crystal & space group & case & functional & remark & result & expt. \\
\hline
rhombohedral ZnGeTi$_2$O$_6$ & R3 & under biaxial strain of -2% in the (0001) plane & DFT (PBE) & - & hole mass (harmonic mean over directions) 3.905 m_e; energy relative to the unstrained cell 7.195 meV/atom; mean in-plane stress, positive in tension -4.968 GPa & - \\
rhombohedral Mn$_2$Fe$_5$ & R$\bar{3}$m & +3% axial strain in the [0001] direction & r2SCAN meta-GGA & doubtful & calculated band gap 0.00 eV & - \\
orthorhombic Li$_3$Ag$_2$F$_5$ & Immm & under biaxial strain of +1.6% in the (001) plane & DFT (PBEsol) & - & volume 10.7 Å³/atom & - \\
CdCl$_2$ (cadmium dichloride) & - & isolated sheet & DFT-LDA & - & electron affinity 3.71 eV & - \\
trigonal CdMn$_3$Te$_4$ & P$\bar{3}$m1 & - & PET-OMat-S (machine-learned potential) & not the ground state & energy of formation -0.14 eV/atom & - \\
rhombohedral barium titanium oxide & - & +3% axial strain in the [0001] direction & GW (G0W0@PBE) & - & calculated band gap 4.11 eV & BaTiO3 (P4mm): band gap = 3.3 eV (n-type) \\
monoclinic HfPtS$_2$Se$_2$ & P2/m & - & PBE+D3(BJ) & - & energy of formation -0.89 eV/atom & - \\
3C-carborundum & F$\bar{4}$3m & under biaxial strain of +3% in the (111) plane & DFT (PBEsol) & - & calculated band gap 1.09 eV & unstrained SiC (3C, F-43m): band gap = 2.2 eV (298 K) \\
rock-salt tin(II) selenide & - & under biaxial strain of +1% in the (001) plane & DFT (PBEsol) & - & density 6.144 g/cm³; mean distance to the nearest neighbour 2.967 Å; shortest distance from Sn to its first shell of neighbours 2.967 Å; longest distance from Sn to its first shell of neighbours 3.001 Å; strain normal to the (001) plane -0.143 % & unstrained SnSe (Pnma): density = 6.179 g/cm³ \\
CsCl-type lithium chloride & - & - & GW (G0W0@PBE) & - & calculated band gap 6.73 eV & LiCl (phase not stated): band gap = 9.4 eV (minimum gap) \\
trigonal ordered In$_{0.25}$Ga$_{0.75}$Se$_{0.75}$S$_{0.25}$ & P3m1 & under biaxial strain of -2.4% in the (0001) plane & SevenNet-l3i5+D3(BJ) (machine-learned potential) & - & energy relative to the unstrained cell 9.571 meV/atom; mean in-plane stress, positive in tension -2.604 GPa & - \\
orthorhombic ordered Mg$_{0.75}$Zn$_{0.25}$Te & Cmmm & - & WC & doubtful: it includes the strain energy of another functional's geometry & energy of formation -0.66 eV/atom & - \\
rhombohedral ordered CdS$_{0.2}$Se$_{0.8}$ & R3m & +3% biaxial (001) strain at constant perpendicular cell length & HSE06 hybrid DFT & - & calculated band gap 1.46 eV & - \\
trigonal LaYO$_3$ (lanthanum yttriate) & P3m1 & - & optB88-vdW & - & energy of formation -3.84 eV/atom & - \\
InGaAlSb3 & Imm2 & +4.5% shear strain between [010] and [100] & DFT (PBEsol) & - & mean distance to the nearest neighbour 2.692 Å; shortest distance from Ga to its first shell of neighbours 2.666 Å; longest distance from Ga to its first shell of neighbours 2.675 Å & - \\
cubic indium monophosphide & F$\bar{4}$3m & - & GLLB-SC & - & mean electron mass 0.07 m_e & electron mass = 0.077 m_e (at Γ) \\
rhombohedral Sb2Se3 & R-3m & - & PBE+D3(BJ) & - & elastic constant C44 30.38 GPa; Poisson's ratio (Hill average) 0.233 & - \\
orthorhombic Re$_3$Pd$_5$ & Pmm2 & - & DFT (PBEsol) & - & density of states within about 0.2 eV of the Fermi level 0.811 states/eV per atom & - \\
tetragonal Ge$_2$Si & I4/mmm & - & optB88-vdW & - & energy of formation 0.53 eV/atom & - \\
Ba2ZrSnO6 & Fm-3m & - & DFT (PBE) & - & energy of formation -2.80 eV/atom & - \\
hexagonal WVP$_2$Br$_2$ & P$\bar{6}$m2 & - & rev-vdW-DF2 & doubtful & volume 18.6 Å³/atom & - \\
orthorhombic LiSbTe$_2$ & Imma & - & PET-OMat-S (machine-learned potential) & - & energy of formation -0.42 eV/atom & - \\
WSSe & - & sheet, +0.8% biaxial strain in its plane & PBEsol+SOC & - & mean electron mass 0.40 m_e & - \\
orthorhombic yttrium orthochromite & - & AFM, alternating (110) planes & AM05 & - & net moment 0.00 μB/atom & - \\
rhombohedral ordered Ta$_{1.5}$Nb$_{1.5}$Pb & R32 & - & PET-OMAD-S (machine-learned potential) & - & energy of formation 0.16 eV/atom & - \\
O1-NiO2 & P-3m1 & +0.75% biaxial strain in the (0001) plane & LDA (VWN) & - & calculated band gap 0.64 eV & - \\
hexagonal Ta$_2$VN$_3$ & P$\bar{6}$ & - & LAK & - & density of states within about 0.2 eV of the Fermi level 0.156 states/eV per atom & - \\
Sc3Ga2N5 & C2/m & - & DFT (PBE) & - & calculated smallest direct gap 1.520 eV & - \\
ordered YCI$_{0.5}$Br$_{0.5}$ & - & isolated sheet & DFT (PBE) & doubtful & work function 4.55 eV & - \\
orthorhombic InGa$_3$N$_3$Sb & Pmm2 & - & GFN1-xTB (tight binding) & - & shear modulus (Hill average) 38.59 GPa; Young's modulus (Hill average) 101.8 GPa; Poisson's ratio (Hill average) 0.319; longitudinal speed of sound in a polycrystal 4.774 km/s; transverse speed of sound in a polycrystal 2.462 km/s; elastic Debye temperature 326.4 K & - \\
tetragonal ordered CsBr$_{0.5}$Cl$_{0.5}$ & P4/mmm & - & optB88-vdW & - & calculated band gap 4.72 eV & - \\
CdZnO2 & P3m1 & -1.2% biaxial strain in the (0001) plane & PET-OMAD-S (machine-learned potential) & - & energy relative to the unstrained cell 1.816 meV/atom; mean in-plane stress, positive in tension -1.713 GPa & - \\